Computed values

Formula  System  Method  Bader charge of the Mo atom (defect charge +3) [e]
α-bismuth(III) selenide  molybdenum interstitial (Mo_i)  r2SCAN+rVV10  1.23